Computed values

According to transition-state theory on optB88-vdW//r²SCAN+rVV10, the reaction O-[C6H15Si]* + MoCl5 → O-MoCl4* + [C6H15Si]Cl at a full inhibitor layer of butyl(dimethylamino)dimethylsilane (bound by SiMe2(nBu)(NMe2) + H* → SiC6H15* + C2H7N; 2.1 per nm²), less one molecule per cell, on OH-terminated amorphous SiO2 (4.1 OH nm⁻²) (1.45 nm² surface unit cell, gas-phase pressure of 10 Pa) (remark: not checked against measurements; one patch of a glass that a learned potential made; the slab has a lower form; with estimated vibrations) has a log10 of the net rate per site in s⁻¹ at 250 °C, ignoring competing reactions of -12.6, a log10 of the net rate per site in s⁻¹ at 400 °C, ignoring competing reactions of -10.0 and a log10 of the net rate per site in s⁻¹ at 550 °C, ignoring competing reactions of -8.4.